DFT results

According to r²SCAN shifted to the HSE06 gap, BaU2N4 in Fd-3m has a long-wavelength refractive index of 2.51, a high-frequency dielectric constant of 6.30, a 589 nm refractive index of 2.68, an absorption threshold for vertical transitions at α = 1 μm⁻¹ of 2.48 eV, a calculated E$_{onset}$ − E$_g$ of 0.16 eV and an absorption threshold for vertical transitions at α = 10 μm⁻¹ of 2.61 eV. According to r²SCAN shifted to the HSE06 gap, tetragonal Li$_2$BeGeS$_4$ in I-4, No. 82 has a long-wavelength refractive index of 2.18, a high-frequency dielectric constant of 4.77, a 589 nm refractive index of 2.27, a static electronic birefringence of 0.018, a Δn(589 nm) of 0.026 and an Abbe number of 20. According to r²SCAN shifted to the HSE06 gap, monoclinic CsRb$_2$LaF$_6$ in C2/m, No. 12 has a long-wavelength refractive index of 1.43, a high-frequency dielectric constant of 2.05, a 589 nm refractive index of 1.44, a static electronic birefringence of 0.004, a Δn(589 nm) of 0.004 and an Abbe number of 82. According to r²SCAN shifted to the HSE06 gap, KBCF6 in P21/c has a long-wavelength refractive index of 1.37, a high-frequency dielectric constant of 1.89, a 589 nm refractive index of 1.38, a static electronic birefringence of 0.023, a Δn(589 nm) of 0.023 and an Abbe number of 120. At the r²SCAN shifted to the HSE06 gap level, Rb2RhAgH6 in P-3m1 shows a long-wavelength refractive index of 1.90, a high-frequency dielectric constant of 3.61, a 589 nm refractive index of 1.98, a static electronic birefringence of 0.263, a Δn(589 nm) of 0.348 and an Abbe number of 14. At the r²SCAN+rVV10 shifted to the HSE06 gap level, rhombohedral ordered Bi$_2$Te$_{1.5}$S$_{1.5}$ in R3m, No. 160 shows a long-wavelength refractive index of 4.19, a high-frequency dielectric constant of 17.6, a 589 nm refractive index of 5.75, a static electronic birefringence of 0.324, a Δn(589 nm) of 0.968 and an absorption threshold for vertical transitions at α = 1 μm⁻¹ of 0.80 eV. According to r²SCAN+rVV10 shifted to the HSE06 gap, monoclinic Rb$_2$CaHg$_2$Se$_4$ in C2/m, No. 12 has a long-wavelength refractive index of 2.42, a high-frequency dielectric constant of 5.85, a 589 nm refractive index of 2.76, a static electronic birefringence of 0.138, a Δn(589 nm) of 0.326 and an absorption threshold for vertical transitions at α = 1 μm⁻¹ of 1.81 eV. At the r²SCAN+rVV10 shifted to the HSE06 gap level, tetragonal Cs$_4$IrO$_4$ in I4/m, No. 87 shows a long-wavelength refractive index of 1.97, a high-frequency dielectric constant of 3.90, a 589 nm refractive index of 2.06, a static electronic birefringence of 0.189, a Δn(589 nm) of 0.209 and an absorption threshold for vertical transitions at α = 1 μm⁻¹ of 2.87 eV. At the r²SCAN+U shifted to the HSE06 gap level, monoclinic TlCo$_2$O$_4$ in P2/m, No. 10 shows a long-wavelength refractive index of 3.00, a high-frequency dielectric constant of 9.03, a 589 nm refractive index of 3.59, a static electronic birefringence of 1.082, a Δn(589 nm) of 0.747 and an absorption threshold for vertical transitions at α = 1 μm⁻¹ of 1.63 eV. According to r²SCAN shifted to the HSE06 gap, RaLuF5 in C2/c has a long-wavelength refractive index of 1.57, a high-frequency dielectric constant of 2.45, a 589 nm refractive index of 1.57, a static electronic birefringence of 0.013, a Δn(589 nm) of 0.013 and an Abbe number of 100. At the r²SCAN shifted to the HSE06 gap level, monoclinic Rb$_2$ThO$_3$ in C2/m, No. 12 shows a long-wavelength refractive index of 1.80, a high-frequency dielectric constant of 3.24, a 589 nm refractive index of 1.83, a static electronic birefringence of 0.044, a Δn(589 nm) of 0.047 and an Abbe number of 40. At the r²SCAN shifted to the HSE06 gap level, orthorhombic GdYbS$_3$ in Cmcm, No. 63 shows a long-wavelength refractive index of 2.94, a high-frequency dielectric constant of 8.62, a 589 nm refractive index of 1.81, a static electronic birefringence of 0.183, a Δn(589 nm) of 0.877 and an absorption threshold for vertical transitions at α = 1 μm⁻¹ of 1.71 eV. According to r²SCAN+rVV10 shifted to the HSE06 gap, orthorhombic Bi$_3$AlTe$_6$ in Cmc2$_1$, No. 36 has a long-wavelength refractive index of 4.47, a high-frequency dielectric constant of 20.0, a 589 nm refractive index of 5.32, a static electronic birefringence of 0.519, a Δn(589 nm) of 0.270 and an absorption threshold for vertical transitions at α = 1 μm⁻¹ of 1.02 eV. At the r²SCAN+U shifted to the HSE06 gap level, Ba5Cr3O13 in P21 shows a long-wavelength refractive index of 2.03, a high-frequency dielectric constant of 4.11, a 589 nm refractive index of 1.87, a static electronic birefringence of 0.125, a Δn(589 nm) of 0.302 and an absorption threshold for vertical transitions at α = 1 μm⁻¹ of 1.71 eV. According to r²SCAN+U shifted to the HSE06 gap, trigonal BiNiAtO$_6$ in P-31c, No. 163 has a long-wavelength refractive index of 2.65, a high-frequency dielectric constant of 7.01, a 589 nm refractive index of 2.29, a static electronic birefringence of 0.029, a Δn(589 nm) of 0.196 and an absorption threshold for vertical transitions at α = 1 μm⁻¹ of 1.39 eV. At the r²SCAN+U shifted to the HSE06 gap level, triclinic LiMnV(PO$_4$)$_2$F$_2$ in P1, No. 1 shows a long-wavelength refractive index of 1.82, a high-frequency dielectric constant of 3.30, a 589 nm refractive index of 1.87, a static electronic birefringence of 0.238, a Δn(589 nm) of 0.290 and an Abbe number of 19. According to r²SCAN shifted to the HSE06 gap, orthorhombic BaSm$_2$ZnO$_5$ in Pnma, No. 62 has a long-wavelength refractive index of 2.01, a high-frequency dielectric constant of 4.02, a 589 nm refractive index of 2.04, a static electronic birefringence of 0.023, a Δn(589 nm) of 0.025 and an Abbe number of 39. According to r²SCAN+rVV10 shifted to the HSE06 gap, TeSe5 in C2 has a long-wavelength refractive index of 3.50, a high-frequency dielectric constant of 12.2, a 589 nm refractive index of 4.46, a static electronic birefringence of 0.674, a Δn(589 nm) of 1.349 and an absorption threshold for vertical transitions at α = 1 μm⁻¹ of 1.50 eV. According to r²SCAN+rVV10 shifted to the HSE06 gap, monoclinic KH$_7$C$_3$O$_3$ in C2/m, No. 12 has a long-wavelength refractive index of 1.59, a high-frequency dielectric constant of 2.51, a 589 nm refractive index of 1.60, a static electronic birefringence of 0.029, a Δn(589 nm) of 0.031 and an Abbe number of 66. At the r²SCAN+U shifted to the HSE06 gap level, triclinic V$_4$O$_5$F$_7$ in P1, No. 1 shows a long-wavelength refractive index of 1.92, a high-frequency dielectric constant of 3.68, a 589 nm refractive index of 2.01, a static electronic birefringence of 0.492, a Δn(589 nm) of 0.551 and an Abbe number of 9.4. At the r²SCAN+rVV10 shifted to the HSE06 gap level, triclinic C$_7$H$_6$ClNO$_4$S in P-1, No. 2 shows a long-wavelength refractive index of 1.81, a high-frequency dielectric constant of 3.27, a 589 nm refractive index of 1.86, a static electronic birefringence of 0.415, a Δn(589 nm) of 0.471 and an Abbe number of 19. According to r²SCAN+U+rVV10 shifted to the HSE06 gap, orthorhombic MnF$_4$ in Pnma, No. 62 has a long-wavelength refractive index of 1.69, a high-frequency dielectric constant of 2.84, a 589 nm refractive index of 1.72, a static electronic birefringence of 0.100, a Δn(589 nm) of 0.102 and an Abbe number of 24. According to r²SCAN+rVV10 shifted to the HSE06 gap, C18H32CuN2O16 in P-1 has a long-wavelength refractive index of 1.61, a high-frequency dielectric constant of 2.59, a 589 nm refractive index of 1.63, a static electronic birefringence of 0.238, a Δn(589 nm) of 0.255 and an Abbe number of 48. According to r²SCAN+rVV10 shifted to the HSE06 gap, Tl6Br5F in C2/m has a long-wavelength refractive index of 2.27, a high-frequency dielectric constant of 5.16, a 589 nm refractive index of 2.43, a static electronic birefringence of 0.034, a Δn(589 nm) of 0.052 and an absorption threshold for vertical transitions at α = 1 μm⁻¹ of 2.79 eV.